compound  space group  case  functional  N(E) within ~0.4 eV of EF [states/eV per atom]
PdGaO2  P6_3/mmc  silicon substitutional on gallium (Si_Ga), dopant: Si, 25%  r2SCAN meta-GGA  0.257
TaVAl  Imma  neutral tantalum-on-vanadium antisite (Ta_V), cell size N_atoms = 36  HSE12s  0.573